Computed values

## adlayer of SiH3 on Si-terminated PtSi(011) (axes b < a < c), 1.58 nm² cell
optB88-vdW//rev-vdW-DF2 results
remark: not checked against measurements
mean formation energy per adsorbate (7.6 per nm², against SiH4(g) and H2(g)): -0.50 eV
mean formation energy per adsorbate (8.9 per nm², against SiH4(g) and H2(g)): -0.23 eV
mean formation energy per adsorbate (10.1 per nm², against SiH4(g) and H2(g)): 0.01 eV

## two-atom system of uncharged B and Mn in free space, lowest electronic state found, relative to the separate atoms
scalar-relativistic r2SCAN results
remark: not checked against measurements
interaction energy (0.8 Å apart): 50.86 eV
interaction energy (0.9 Å apart): 29.17 eV
interaction energy (1 Å apart): 16.29 eV
interaction energy (1.1 Å apart): 8.813 eV
interaction energy (1.2 Å apart): 4.355 eV
interaction energy (1.3 Å apart): 1.657 eV

## GeCl2(PH3)⁺ → GeCl(PH3)⁺ + Cl (gas phase)
ωB97M-V//ωB97X-D3(BJ) results
remark: not checked against measurements
dissociation energy at 0 K: 1.84 eV

## N vacancy in TiN(001)/a-HfO2/TiN(001), 4.2 Å inside the electrode from interface 1, at a site bonded to 6 Ti, 8.6×10¹³ per cm²
LAK results
remark: one site in one model; not checked against measurements
formation energy at the electrode's Fermi level (against N2 molecules): 2.79 eV

## Ir(111), with a quarter layer of O in fcc hollows (2×2), I atom (bonded to Si, and to Ir of the surface) of intact adsorbed SiH2I2, coverage 0.98 per nm²
r2SCAN ΔSCF on r2SCAN+rVV10 geometries results
remark: its lab check passed, but had no case like this; at best metastable, as a reacted form is lower
core-level I 3d5/2 binding energy (from the Fermi level, calibrated to one measured line): 619.37 eV

## aqueous cleavage of the Sn-O bond of Sn(OH)3-OZn(OH)(H2O)2 (a cluster model of an oxide of In, Ga, Zn or Sn, such as IGZO or ITO) by H2O2 (keeping its O-O bond), 3 further explicit waters, etchant at 1 mol/L, a path on which the metal first binds the new group
r2SCAN-D4/SMD//B3LYP-D4 results
remark: this method missed its lab check; another path, with a much lower barrier, may be taken instead; the metal has fewer neighbors than in many solids, so may react far more easily than its film; the metal may hold too few waters; ωB97M-V's barriers on metals are below measured ones; forms with a further bridge, which can be much lower, were left out
Gibbs energy barrier at 25 °C (largest rise from the reactants or any minimum reached first): 58.8 kJ/mol
log10 of the Eyring rate per bond in s⁻¹ (25 °C, 1 mol/L of etchant): 2.5

## Ti(N(CH3)2)2Cl adsorbed on Al-terminated γ-TiAl(110)
rev-vdW-DF2 results
shortest bond from adsorbate Ti to surface Ti: 2.80 Å
shortest bond from adsorbate Ti to surface Al: 2.82 Å
shortest bond from adsorbate N to surface Al: 2.00 Å
Ti-N bond length within the adsorbate: 2.12 Å
C-N bond length within the adsorbate: 1.48 Å
Ti-Cl bond length within the adsorbate: 2.27 Å

## reaction Rh(EtCp)(cod)* + H* → Rh(cod)* + EtCpH* on Rh(211), EtCpH: 1-ethylcyclopentadiene, cod: 1,5-cyclooctadiene
harmonic transition-state theory on r2SCAN+rVV10//rev-vdW-DF2 results
remark: the same calculation in rev-vdW-DF2 missed its lab check on barriers; the barrier may be far too high, as the path may not begin at the reactant's lowest pose; only an estimate, as no saddle converged; the slab's lower magnetic state isn't used
log10 of the forward rate constant in s⁻¹ (200 °C, per site at unit coverages): -1.2
log10 of the forward rate constant in s⁻¹ (300 °C, per site at unit coverages): 1.6
log10 of the forward rate constant in s⁻¹ (400 °C, per site at unit coverages): 3.6
log10 of the backward rate constant in s⁻¹ (300 °C, per site at unit coverages): -9.4

## subsurface nitrogen occupying an interstitial position in Ru(10-10), 1.4 N atoms/nm², most stable site 2.15 to 4.3 Å deep
rev-vdW-DF2 results
vibrational frequency of N in the fixed host (lowest of three modes): 423 cm⁻¹
vibrational frequency of N in the fixed host (middle of three modes): 535 cm⁻¹
vibrational frequency of N in the fixed host (highest of three modes): 541 cm⁻¹

## fluorinated monoclinic ZrO2(-111), with 18.0 F per nm², ligand transfer F* + Si(CH3)4 → CH3* + SiF(CH3)3, which hands CH3 to a top Zr atom (originally bonded to 5 F and 3 O), 1.33 nm² cell
r2SCAN+rVV10 results
remark: not checked against measurements; other bonds change too; the starting site has a lower form; the surface is metastable, as it has a lower form
reaction energy (from the separated reactants to the adsorbed products, before desorption): 0.19 eV

## polar orthorhombic (Pca21) Hf0.5Zr0.5O2 with La on 6.25% of the cation sites and compensating vacancies on 1.56% of the O sites, (111) film at -1% biaxial strain, one quasi-random Hf15Zr15La2O63 cell, uniform polarization reversal with oxygen crossing the cation planes, through Pbcm
r2SCAN meta-GGA results
remark: not checked against measurements
switching barrier: 142.9 meV per formula unit
energy of the reversed state relative to the start, with the dopants left in place: 9.2 meV per formula unit
spontaneous polarization (half the charge switched along c): 65.6 μC/cm²

## the reaction H2O* + O* → 2 OH* on Al-terminated θ-CuAl2(001)
optB88-vdW//rev-vdW-DF2 results
remark: not checked against measurements
reaction energy (each species adsorbed separately): -0.25 eV

## initially bare GaAs(110), after adsorbing 11.8 Cl per nm², removal of one surface atom as AsCl3(g), 1.35 nm² cell
r2SCAN+rVV10 results
remark: not checked against measurements; a rebuilt layer, which a real surface needn't reach; an upper bound
removal energy (at the easiest site found, with any ligands taken from the surface): 1.89 eV

## GaN(000-1):H, reaction In(CH3)3(g) + H* → In(CH3)2* + CH4(g) (exchange with a surface group; the molecule's C atom bonds to the surface group's H atom, and the rest of the molecule stays on the surface) at a surface N atom, H on three top atoms in four, 1.05 nm² cell
r2SCAN+rVV10 results
Bader charge of the reacting N atom at the transition state: -1.60 e
Bader charge of the reacting H atom at the transition state: 0.35 e
Bader charge of the reacting In atom at the transition state: 1.36 e
Bader charge of the reacting C atom at the transition state: -0.37 e

## hydrogenated amorphous silicon carbide (SiC:H) with 42% H (modelled as Si40C44H60), one He atom
r2SCAN+rVV10 results
remark: not checked against measurements; the glass is a bond-switching model
barrier to permeation (highest point of the easiest path through the glass, relative to the free gas, median over 5 cells): 0.58 eV
barrier to permeation with zero-point energy (highest point of the easiest path through the glass, relative to the free gas, median over 5 cells): 0.63 eV
barrier to diffusion (highest point of the easiest path through the glass, relative to the lowest site, median over 5 cells): 0.60 eV
barrier to diffusion with zero-point energy (highest point of the easiest path through the glass, relative to the lowest site, median over 5 cells): 0.62 eV

## bond-breaking step that turns adsorbed CH2CHCH2 into adsorbed CH2CHCH plus hydrogen adatom on Al/Ni-terminated NiAl(110)
RPBE//rev-vdW-DF2 results
remark: not checked against measurements
reaction energy (each species adsorbed separately): 0.43 eV

## amorphous form of InGaZnO4, O atom (bonded to 1 Ga and 2 Zn; 3.01 Å from the defect) at an O vacancy holding one H (charge -1; as H on metal; the missing O was bonded to 1 Ga and 2 Zn; nearest metals Ga at 1.8 Å, Zn at 2.1 Å, In at 2.5 Å, Zn at 3.0 Å and Zn at 3.4 Å)
HSE06 on r2SCAN geometries results
remark: such values missed their lab check; a learned potential made the glass; metals trap two of the electrons, and in HSE06 such forms are almost never as stable as charge +1; includes a lasting rearrangement of the glass; the sign means little, as η is near 1
quadrupole coupling C_Q of ¹⁷O: 3.66 MHz

## amorphous SiO2 with a surface OH density of 4.1 nm⁻², C atom (in C4H12N, which has no bond to the surface; bonded to N and 3 C) of reacted tBuNH2 (turned into C4H12N (with H from the slab, with no bond to the surface)), coverage 0.69 per nm²
HSE06 ΔSCF on r2SCAN+rVV10 geometries results
remark: its lab check passed, but had no case like this; one small patch, and a learned potential made the glass; the surface is metastable, as it has a lower form; other products may be lower
core-level C 1s binding energy (from the vacuum level of the adsorbate-free surface, calibrated to one measured line): 292.58 eV

## surface reaction IrCl_ads → Ir_ads + Cl_ads on the Si termination of IrSi(011) (cell parameters b < a < c)
RPBE//rev-vdW-DF2 results
activation barrier from the adsorbed reactant: 0.36 eV

## single In atom on freestanding 1T-ZrS2 monolayer with one S vacancy in the top S layer, where it lands from above, in a periodic sheet of 47 atoms
HSE06+rVV10 on r2SCAN+rVV10 geometries results
remark: the spin state depends on the k-mesh
highest filled level relative to the vacuum (on the atom's side): -5.14 eV
lowest empty level relative to the vacuum (on the atom's side): -4.86 eV

## SiC [F-43m], slip by 1/2[1-10] on (111), in the shuffle set, under 3% compressive strain along the plane's normal, counting the work against that constant stress
PBEsol on r2SCAN geometries results
remark: not checked against measurements
unstable stacking fault energy (also relaxed sideways): 3331 mJ/m²

## dinickel silicide [Pnma], stoichiometric crystal
r2SCAN + transition-state theory with r2SCAN vibrations results
remark: this method missed its lab check on diffusion in compounds; a lower path may exist
Arrhenius activation energy at 300 °C of the net-transport (not tracer) diffusivity of Ni (along b): 1.85 eV
log10 of the net-transport (not tracer) diffusivity of Ni in cm²/s at 100 °C (along b): -27.2
log10 of the net-transport (not tracer) diffusivity of Ni in cm²/s at 300 °C (along b): -18.5
log10 of the net-transport (not tracer) diffusivity of Ni in cm²/s at 400 °C (along b): -16.0
prefactor of the net-transport (not tracer) diffusivity of Ni (along b): 0.006 cm²/s
activation volume of the net-transport (not tracer) diffusivity of Ni (along b): 0.71 atomic volumes

## ZrAl [Cmcm], random distribution of aluminum vacancies, 6.2 per 100 lattice sites, or 12% of the Al sites
DFT (PBEsol) results
typical distance from Al to the nearest Al: 2.60 Å
typical distance from Al to the nearest Zr: 2.83 Å
typical distance from Zr to the nearest Zr: 3.18 Å

## substitutional aluminum (Al_In) with additional hydrogen near the a-Al2O3/a-In3GaZn2O8 heterointerface, 0.1 Å into the amorphous Al2O3 from interface 1
r2SCAN meta-GGA results
remark: one site in one model; includes a wider rearrangement of the stack; not checked against measurements
binding energy (positive if bound) relative to interstitial H 5.3 Å into the amorphous In3GaZn2O8 (Fermi level at the VBM of amorphous In3GaZn2O8): -0.34 eV
binding energy (positive if bound) relative to interstitial H 5.3 Å into the amorphous In3GaZn2O8 (Fermi level at mid-gap of amorphous In3GaZn2O8): -0.25 eV
binding energy (positive if bound) relative to interstitial H 5.3 Å into the amorphous In3GaZn2O8 (Fermi level at the CBM of amorphous In3GaZn2O8): -0.25 eV